Task: estimate the r2SCAN result for Rb$_{2}$USi$_{4}$O$_{12}$ [P$\bar{1}$, #2].
Answer: effective mass of holes at 28° to the a-axis 38 m_0

Task: estimate the r2SCAN result for the strontium protactinium molybdenum oxide SrPaMoO$_{6}$ [P$\bar{3}$1c, #163].
Answer: m* of holes parallel to the (001) plane 11 m_0 and hole effective mass along the c axis 43 m_0

Task: estimate the r2SCAN+rVV10 result for C$_{8}$H$_{9}$NO$_{6}$ [Pc, #7].
Answer: hole mass 10° off the bc-plane normal 1.6 m_0 and m$_{h}$* (10° from c) 2.9 m_0

Task: estimate the r2SCAN result for antiferroelectric KCN.
Answer: hole effective mass along the c axis 2.7 m_0, m$_{h}$* along b 4.6 m_0 and hole effective mass along a 5.9 m_0

Task: estimate the r2SCAN result for K$_{2}$Na(NH$_{2}$)$_{3}$ [P4$_{2}$/m, #84].
Answer: m* of holes parallel to the (001) plane 35 m_0 and hole effective mass along the c axis 7.1 m_0

Task: estimate the r2SCAN+U result for the francium nickel palladium fluoride FrNiPdF$_{5}$ [Imma, #74].
Answer: hole effective mass along a 0.54 m_0, hole effective mass along the c axis 15 m_0 and m$_{h}$* along b 24 m_0

Q: What does r2SCAN give for the bismuth titanium tantalum oxide Bi$_{7}$Ti$_{4}$TaO$_{21}$ [C2, #5]?
A: The hole effective mass along the c axis is 3.0 m_0 and the m$_{h}$* along b is 3.6 m_0.

Q: What does r2SCAN+rVV10 give for Ba5Ge2Br2 [Cmce]?
A: The hole effective mass along the c axis is 0.45 m_0, the m$_{h}$* along b is 0.47 m_0 and the hole effective mass along a is 3.0 m_0.

Task: estimate the r2SCAN+rVV10 result for the rubidium gold oxide Rb$_{8}$Au$_{2}$O$_{3}$ [C2/m, #12].
Answer: hole effective mass along the c axis 6.7 m_0 and m$_{h}$* along b 11 m_0

Task: estimate the r2SCAN+rVV10 result for CsGdMnS3 [Cmcm].
Answer: hole effective mass along a 3.4 m_0, hole effective mass along the c axis 5.5 m_0 and m$_{h}$* along b 5.9 m_0

Q: What does r2SCAN give for NaCa$_{2}$AsO [P4/mmm, #123]?
A: The m* of holes parallel to the (001) plane is 0.93 m_0 and the hole effective mass along the c axis is 0.12 m_0.

Q: What does r2SCAN+rVV10 give for the yttrium aluminum selenide YAlSe$_{3}$ [Ama2, #40]?
A: The hole effective mass along a is 0.90 m_0, the m$_{h}$* along b is 1.8 m_0 and the hole effective mass along the c axis is 2.5 m_0.

Q: What does r2SCAN give for LaGaO3 [I4/mcm]?
A: The m* of holes parallel to the (001) plane is 1.7 m_0 and the hole effective mass along the c axis is 1.0 m_0.

Q: What does r2SCAN+rVV10 give for C$_{22}$H$_{26}$Cl$_{2}$N$_{6}$Pd [P$\bar{1}$, #2]?
A: The hole effective mass along a is 6.5 m_0.

Task: estimate the r2SCAN result for the barium magnesium fluoride Ba$_{6}$Mg$_{7}$F$_{26}$ [Immm, #71].
Answer: m$_{h}$* along b 4.6 m_0 and hole effective mass along a 28 m_0

Task: estimate the r2SCAN+rVV10 result for the strontium selenide SrSe$_{3}$ [P$\bar{4}$2$_{1}$m, #113].
Answer: m* of holes parallel to the (001) plane 1.5 m_0 and hole effective mass along the c axis 3.3 m_0

Q: What does r2SCAN+rVV10 give for the potassium sodium gallium chloride KNaGa$_{2}$Cl$_{8}$ [R$\bar{3}$, #148]?
A: The m* of holes parallel to the (001) plane is 14 m_0 and the hole effective mass along the c axis is 12 m_0.

Task: estimate the r2SCAN+U+rVV10 result for MnIn2Cl2F2 [C2/m].
Answer: effective mass of holes at 14° to the a-axis 0.77 m_0, m$_{h}$* along b 1.0 m_0 and effective mass of holes at 14° to the ab-plane normal 3.8 m_0

Task: estimate the r2SCAN+U result for the zinc chromium vanadium oxide ZnCr$_{2}$VO$_{6}$ [P1, #1].
Answer: m$_{h}$* (8° from c) 2.3 m_0, hole effective mass at 5° from the normal to the ac plane 13 m_0 and effective mass of holes at an angle of 28° to [101] 29 m_0

Task: estimate the r2SCAN+rVV10 result for C$_{14}$H$_{11}$NO$_{3}$ [P2$_{1}$, #4].
Answer: effective mass of holes at 18° to the ab-plane normal 7.2 m_0, effective mass of holes at 18° to the a-axis 14 m_0 and m$_{h}$* along b 14 m_0

Q: What does r2SCAN+rVV10 give for the potassium samarium holmium telluride K$_{3}$SmHo$_{2}$Te$_{6}$ [C2/m, #12]?
A: The m$_{h}$* along b is 0.37 m_0, the hole effective mass along a is 0.37 m_0 and the effective hole mass along the ab-plane normal is 2.2 m_0.

Q: What does r2SCAN give for LiGaOS [Pmc2$_{1}$, #26]?
A: The hole effective mass along the c axis is 0.93 m_0, the hole effective mass along a is 1.4 m_0 and the m$_{h}$* along b is 2.3 m_0.

Task: estimate the r2SCAN result for the cesium samarium fluoride Cs$_{3}$SmF$_{6}$ [C2/m, #12].
Answer: hole mass 5° off the bc-plane normal 2.4 m_0, m$_{h}$* along b 21 m_0 and m$_{h}$* (5° from c) 24 m_0

Task: estimate the r2SCAN result for Mn$_{2}$Ru(CN)$_{6}$ [P$\bar{3}$1m, #162].
Answer: m* of holes parallel to the (001) plane 3.6 m_0 and hole effective mass along the c axis 1.2 m_0